Computed values

AlNi in Pm-3m, nickel-on-aluminum-site plus aluminum monovacancy pair by DFT-PBEsol (remark: the same calculation in r2SCAN missed its lab check on diffusion in compounds; its lowest form is Ni vacancy plus 2 × Ni on Al's site) => effective formation energy (stoichiometric crystal at 300 °C) 1.78 eV
gaseous InBr2I, name: dibromoiodoindium by PBE0-D3(BJ)//ωB97X-D3(BJ) (remark: not checked against measurements; probably a little low, as the bonds to iodine come out too short) => vertical electron affinity 1.30 eV, anion vertical detachment energy 3.23 eV
bare monoclinic HfO2(-111), reaction ZrCl4 → ZrCl3* + Cl* (dissociative adsorption), 1.31 nm² cell by transition-state theory on rev-vdW-DF2//r2SCAN+rVV10 (remark: r2SCAN+rVV10 missed its lab check on barriers) => log10 of the rate constant of crossing the barrier in s⁻¹ (from the adsorbed state, 100 °C) 6.6, log10 of the rate constant of crossing the barrier in s⁻¹ (from the adsorbed state, 200 °C) 7.9, log10 of the rate constant of crossing the barrier in s⁻¹ (from the adsorbed state, 300 °C) 8.8, log10 of the rate constant of crossing the barrier in s⁻¹ (from the adsorbed state, 400 °C) 9.4
Al on In's site with added H near the interface of amorphous Al2O3 on bixbyite In2O3(001), 3.7 Å into the bixbyite In2O3 from interface 1 by DFT-r2SCAN (remark: one site in one model; not checked against measurements) => passivation reaction energy (negative if exothermic) exchanging atoms with H2 molecules (Fermi level at mid-gap of bixbyite In2O3) -1.28 eV
gaseous Co(PF3)2, name: bis(trifluorophosphine)cobalt by r2SCAN-D4//ωB97X-D3(BJ) (remark: not checked against measurements; a ground state's spin is unsure) => adiabatic electron affinity 1.69 eV, anion vertical detachment energy 2.25 eV
V₃B₂ in P4/mbm by r2SCAN+SOC (remark: not checked against measurements) => product ρλ of resistivity and mean free path (constant mean free path, along a) 17.0 ×10⁻¹⁶ Ω m², product ρλ of resistivity and mean free path (constant mean free path, along c) 10.0 ×10⁻¹⁶ Ω m², product ρλ of resistivity and mean free path (constant mean free path, averaged over directions) 13.8 ×10⁻¹⁶ Ω m²
N_O defect in a-In-Zn-O (In/Zn = 1/2), at an O site originally bonded to Zn at 1.96 Å, In at 2.22 Å, In at 2.23 Å, In at 2.26 Å by DFT-r2SCAN (remark: a learned potential made the glass; not checked against measurements, and a related check on crystals missed; a single hole may be bound too weakly; one site in one model) => transition level below conduction band (+1/0) 0.85 eV, transition level below conduction band (0/-1) 0.50 eV, transition level above valence band (+1/0) 0.06 eV, transition level above valence band (0/-1) 0.40 eV
Sb on the Si site at the (112)[1-10] symmetric tilt grain boundary in C11b MoSi₂, one solute atom per 0.82 nm² by DFT-PBEsol (remark: not checked against measurements; the solute relaxes over 1 Å off that site) => segregation energy from a substitutional site in bulk MoSi2 (negative if bound) (most stable site) -0.99 eV
hexagonal GaN, Rh in an interstitial position (Rhᵢ), in its lowest form at each charge by DFT-r2SCAN (remark: not checked against measurements) => relaxation volume (charge +1, Fermi level at the valence band top) 17.3 Å³, relaxation volume (charge +1, Fermi level at the conduction band bottom) 23.0 Å³, slope of the formation energy with tensile biaxial strain in the (001) plane (charge +1, Fermi level at the valence band top) -407 meV/%, slope of the formation energy with tensile strain under uniaxial stress along [100] (charge +1, Fermi level at the valence band top) -137 meV/%
AbC/AcB structure of antiparallel (AP) bilayer ZrSe₂, under a vertical pressure of 4 GPa, sites lettered from the bottom, anions in capitals by rev-vdW-DF2 (remark: not checked against measurements) => electrostatic potential step (vacuum above minus below) 103.9 mV, interlayer shear mode of rigid layers 22.4 cm-1, interlayer breathing mode of rigid layers 53.5 cm-1, mean electrostatic potential at the upper layer's atoms minus the lower's 82.6 mV
gaseous WBr2, name: tungsten dibromide by ωB97M-V//ωB97X-D3(BJ) => change in the cation's energy on relaxing from the neutral's geometry -0.23 eV
gas-phase reaction GeEt4 + H2O → GeEt3(OH) + C2H6 by ωB97M(2)//PBE0-D3(BJ) (remark: not checked against measurements; the barrier from the reactants' complex may be much higher) => activation enthalpy at 298 K (one step, from separated reactants) 214.0 kJ/mol
the gas-phase ligand exchange SiCl4 + SiH4 → SiHCl3 + SiH3Cl by transition-state theory with Eckart tunneling on PW6B95-D3(BJ)//ωB97X-D3(BJ) (remark: not checked against measurements) => log10 of the rate constant in cm³ molecule⁻¹ s⁻¹ (100 °C, high-pressure limit) -37.8, log10 of the rate constant in cm³ molecule⁻¹ s⁻¹ (200 °C, high-pressure limit) -32.5, log10 of the rate constant in cm³ molecule⁻¹ s⁻¹ (300 °C, high-pressure limit) -29.0, log10 of the rate constant in cm³ molecule⁻¹ s⁻¹ (400 °C, high-pressure limit) -26.6
Mg-doped ZnO (P63mc, 1.39% of Zn sites substituted, 5.9×10²⁰ cm⁻³), periodic array of neutral dopants, at the undoped r2SCAN lattice, no spin-orbit coupling by LAK on r2SCAN geometries (remark: not checked against measurements) => number of free carriers per dopant in the host's bands 0.00
β-Si₃N₄, Zr dopant on a Si site (Zr_Si), charge -1, spin 1/2, about Cs symmetry, nucleus: Si with 4 N at 1.65 to 1.75 Å, 3.06 Å from the atom with the most spin, mean of 2 alike by DFT-HSE06 (remark: the isotropic part lacks core polarization) => isotropic ²⁹Si hyperfine coupling a -51.8 MHz, axial ²⁹Si hyperfine coupling b (A∥ = a + 2b) -2.63 MHz
isolated neutral H–Sr diatomic system, lowest electronic state found, classical scattering by the repulsive part of the potential, by centre-of-mass energy by scalar-relativistic MP2 (remark: not checked against measurements; less sure, as one determinant describes the pair poorly) => momentum-transfer cross section (at 100 eV) 1.12 Å², momentum-transfer cross section (at 300 eV) 0.480 Å², momentum-transfer cross section (at 1000 eV) 0.156 Å², momentum-transfer cross section (at 3000 eV) 0.0493 Å²